First-principles data

PBE+U predicts that the lithium silver cobalt oxide Li₂Ag₄CoO₄ [P4₂/nmc] has a lattice constant a of 7.333 Å and a lattice constant c of 5.191 Å.
DFT-r2SCAN gives Sn5Se2Te3 [R-3m] (-1.2% uniaxial strain along [0001]) a lattice constant a of 4.426 Å, a lattice constant c of 53.16 Å, a density of 6.264 g/cm³, a mean distance to the nearest neighbour of 3.095 Å, a shortest distance from Te to its first shell of neighbours of 3.160 Å and a longest distance from Te to its first shell of neighbours of 3.168 Å.
DFT-PBE gives InGa6Sb7 [R3m] (-2% uniaxial strain along [11-20]) a lattice constant a of 4.439 Å, a lattice constant c of 76.34 Å, a density of 5.370 g/cm³, a mean distance to the nearest neighbour of 2.696 Å, a shortest distance from Ga to its first shell of neighbours of 2.683 Å and a longest distance from Ga to its first shell of neighbours of 2.709 Å.
DFT-PBEsol gives TiSiC2 [R3m] a lattice constant a of 3.169 Å, a lattice constant c of 15.99 Å, a density of 3.580 g/cm³, a mean distance to the nearest neighbour of 1.928 Å, a shortest distance from Ti to its first shell of neighbours of 1.991 Å and a longest distance from Ti to its first shell of neighbours of 2.068 Å.
DFT-r2SCAN gives the hafnium tin oxide HfSnO₄ [Cm] a lattice constant a of 13.02 Å, a lattice constant b of 3.968 Å, a lattice constant c of 6.940 Å, a density of 6.991 g/cm³, a mean distance to the nearest neighbour of 1.989 Å and a β of the conventional cell of 106.8 °.
DFT-PBEsol gives LiSbTe₂ [P3̄m1] (under uniaxial strain of -3% in the [0001] direction) a lattice constant a of 4.297 Å, a lattice constant c of 6.760 Å, a density of 5.897 g/cm³, a mean distance to the nearest neighbour of 2.971 Å, a shortest distance from Sb to its first shell of neighbours of 3.069 Å and a longest distance from Sb to its first shell of neighbours of 3.069 Å.
DFT-PBEsol gives the silver copper oxide AgCuO [Cmme] a lattice constant a of 5.931 Å, a lattice constant b of 7.558 Å, a lattice constant c of 3.918 Å, a density of 7.087 g/cm³ and a mean distance to the nearest neighbour of 1.907 Å.
DFT-PBEsol predicts that Pb2ZrSnO6 [P4mm] has a lattice constant a of 4.121 Å, a lattice constant c of 8.294 Å, a density of 8.493 g/cm³, a mean distance to the nearest neighbour of 2.141 Å, a shortest distance from Pb to its first shell of neighbours of 2.542 Å and a longest distance from Pb to its first shell of neighbours of 2.580 Å.
DFT-PBEsol predicts that Pt₄GeSi₃ [Cmc2₁] has a lattice constant a of 7.265 Å, a lattice constant b of 11.97 Å, a lattice constant c of 5.620 Å, a density of 12.73 g/cm³ and a mean distance to the nearest neighbour of 2.436 Å.
DFT-PBEsol predicts that Pb₄C₃Ge [P4̄m2] has a lattice constant a of 3.839 Å, a lattice constant c of 11.65 Å, a density of 9.067 g/cm³, a mean distance to the nearest neighbour of 2.365 Å, a shortest distance from Ge to its first shell of neighbours of 2.715 Å and a longest distance from Ge to its first shell of neighbours of 2.715 Å.
PBE+D3(BJ) predicts that germanium carbide [R3̄m] (pressure: 4.5 GPa) (remark: doubtful) has a lattice constant a of 3.212 Å, a lattice constant c of 18.55 Å, a mean distance to the nearest neighbour of 1.855 Å, a shortest distance from Ge to its first shell of neighbours of 1.855 Å and a longest distance from Ge to its first shell of neighbours of 1.855 Å.
DFT-PBE predicts that the Mn-Co-Pd-Ni compound MnCoPd₃Ni₃ [Pmm2] has a lattice constant a of 3.689 Å, a lattice constant b of 3.763 Å, a lattice constant c of 7.518 Å, a density of 9.693 g/cm³ and a mean distance to the nearest neighbour of 2.586 Å.
DFT-PBE predicts that NdOCl [Cmme] (-2% uniaxial strain along [100]) has a lattice constant a of 5.548 Å, a lattice constant b of 5.700 Å, a lattice constant c of 7.034 Å, a density of 5.843 g/cm³, a mean distance to the nearest neighbour of 2.583 Å and a shortest distance from O to its first shell of neighbours of 2.330 Å.
DFT-PBEsol gives CoCuGaSb [Pmc21] a lattice constant a of 3.637 Å, a lattice constant b of 5.864 Å, a lattice constant c of 5.680 Å, a density of 8.607 g/cm³, a mean distance to the nearest neighbour of 2.436 Å and a shortest distance from Ga to its first shell of neighbours of 2.358 Å.
DFT-PBEsol gives Ag2InN2I [I-4m2] (+1.5% biaxial strain in the (001) plane) a lattice constant a of 4.321 Å, a lattice constant c of 11.25 Å, a density of 7.678 g/cm³, a mean distance to the nearest neighbour of 2.353 Å, a shortest distance from I to its first shell of neighbours of 3.055 Å and a longest distance from I to its first shell of neighbours of 3.055 Å.
DFT-PBE gives the barium tin titanium oxide Ba₃SnTi₂O₉ [P4/mmm] a lattice constant a of 4.084 Å, a lattice constant c of 12.21 Å, a density of 6.283 g/cm³, a mean distance to the nearest neighbour of 2.184 Å, a shortest distance from Ti to its first shell of neighbours of 1.978 Å and a longest distance from Ti to its first shell of neighbours of 2.042 Å.
DFT-PBE gives the zirconium titanium sulfide Zr₃TiS₈ [Amm2] (pressure: 3 GPa) a lattice constant a of 4.288 Å, a lattice constant b of 8.726 Å, a lattice constant c of 12.51 Å, a density of 4.102 g/cm³, a mean distance to the nearest neighbour of 2.500 Å and a shortest distance from Ti to its first shell of neighbours of 2.428 Å.
DFT-PBEsol gives the indium gallium aluminum arsenide In₂GaAlAs₄ [P3m1] a lattice constant a of 4.142 Å, a lattice constant c of 13.69 Å, a density of 5.109 g/cm³ and a mean distance to the nearest neighbour of 2.517 Å.
DFT-PBE predicts that K₄Sb₂O₅ [Amm2] (under uniaxial strain of -1.2% in the [001] direction) has a lattice constant a of 6.493 Å, a lattice constant b of 3.893 Å, a lattice constant c of 18.70 Å, a density of 3.372 g/cm³, a mean distance to the nearest neighbour of 2.248 Å and a shortest distance from K to its first shell of neighbours of 2.667 Å.
DFT-r2SCAN gives hexagonal yttrium orthoaluminate a lattice constant a of 3.451 Å, a lattice constant c of 11.39 Å, a density of 4.633 g/cm³ and a mean distance to the nearest neighbour of 1.930 Å. Experimentally, it has a = 3.678, c = 10.52 Å (hexagonal). Experimentally, YAlO3 (orthorhombic perovskite, Pnma) has a density of 5.35 g/cm³.
DFT-PBEsol gives the Pt-Pd compound Pt₃Pd [Cmmm] (under uniaxial strain of -1% in the [100] direction) a lattice constant a of 5.483 Å, a lattice constant b of 7.855 Å, a lattice constant c of 2.759 Å, a density of 19.33 g/cm³, a mean distance to the nearest neighbour of 2.741 Å and a shortest distance from Pd to its first shell of neighbours of 2.741 Å.
DFT-PBEsol gives the calcium lead niobium oxide CaPbNb₂O₆ [Amm2] (under uniaxial strain of -1.5% in the [100] direction) a lattice constant a of 3.977 Å, a lattice constant b of 7.967 Å, a lattice constant c of 7.980 Å, a density of 6.950 g/cm³, a mean distance to the nearest neighbour of 2.119 Å and a shortest distance from Ca to its first shell of neighbours of 2.536 Å.
DFT-PBEsol predicts that In₇P₅As₂ [R3m] (under uniaxial strain of -1.2% in the [0001] direction) has a lattice constant a of 4.211 Å, a lattice constant c of 71.15 Å, a density of 5.053 g/cm³, a mean distance to the nearest neighbour of 2.550 Å, a shortest distance from P to its first shell of neighbours of 2.533 Å and a longest distance from P to its first shell of neighbours of 2.559 Å.
PBE+D3(BJ) predicts that the gallium vanadium telluride GaVTe₄ [P6̄m2] has a lattice constant a of 3.683 Å, a lattice constant c of 12.73 Å, a density of 7.006 g/cm³ and a mean distance to the nearest neighbour of 2.757 Å.
rev-vdW-DF2 predicts that hexagonal boron nitride (pressure: 6 GPa) has a lattice constant a of 2.497 Å, a lattice constant c of 5.942 Å, a density of 2.569 g/cm³, a mean distance to the nearest neighbour of 1.442 Å, a shortest distance from N to its first shell of neighbours of 1.442 Å and a longest distance from N to its first shell of neighbours of 1.442 Å. Experiment gives BN (hexagonal (h-BN), P63/mmc) at ambient pressure a = 2.504, c = 6.666 Å. Experiment gives BN (hexagonal, P63/mmc) at ambient pressure a density of 2.27 g/cm³ (theoretical density).
DFT-PBEsol gives AuZnP3 [C2/m] a lattice constant a of 5.969 Å, a lattice constant b of 14.74 Å, a lattice constant c of 4.612 Å, a density of 6.579 g/cm³, a mean distance to the nearest neighbour of 2.279 Å and a β of the conventional cell of 117.8 °.
PBE+U predicts that the manganese chromium oxide MnCr₄O₇ [Cc] has a lattice constant a of 10.79 Å, a lattice constant b of 8.582 Å, a lattice constant c of 6.157 Å and a β of the conventional cell of 108.1 °.
DFT-PBE gives strontium stannate [P4/mbm] a lattice constant a of 5.745 Å, a lattice constant c of 4.181 Å, a density of 6.122 g/cm³, a mean distance to the nearest neighbour of 2.190 Å, a shortest distance from Sr to its first shell of neighbours of 2.626 Å and a longest distance from Sr to its first shell of neighbours of 2.872 Å. Experiment gives SrSnO3 (orthorhombic, Pnma) a density of 6.56 g/cm³ (powder, X-ray density).
DFT-PBEsol predicts that Tl2OsCl3Br3 [Fmm2] has a lattice constant a of 9.607 Å, a lattice constant b of 10.05 Å, a lattice constant c of 9.938 Å, a density of 6.539 g/cm³, a mean distance to the nearest neighbour of 2.615 Å and a shortest distance from Os to its first shell of neighbours of 2.308 Å.
DFT-PBE predicts that CdZn3S4 [P3m1] (+2.4% uniaxial strain along [0001]) has a lattice constant a of 3.896 Å, a lattice constant c of 13.28 Å, a density of 4.157 g/cm³, a mean distance to the nearest neighbour of 2.400 Å, a shortest distance from Cd to its first shell of neighbours of 2.514 Å and a longest distance from Cd to its first shell of neighbours of 2.582 Å.
DFT (LDA) predicts that the strontium molybdenum oxide Sr₃Mo₂O₉ [R3̄c] has a lattice constant a of 9.570 Å, a lattice constant c of 13.19 Å, a density of 5.701 g/cm³, a mean distance to the nearest neighbour of 2.029 Å, a shortest distance from Mo to its first shell of neighbours of 1.791 Å and a longest distance from Mo to its first shell of neighbours of 1.791 Å.
DFT-PBEsol predicts that CoPdOSe [R3m] has a lattice constant a of 3.102 Å, a lattice constant c of 19.77 Å, a density of 7.873 g/cm³, a mean distance to the nearest neighbour of 2.051 Å, a shortest distance from Co to its first shell of neighbours of 2.014 Å and a longest distance from Co to its first shell of neighbours of 2.238 Å.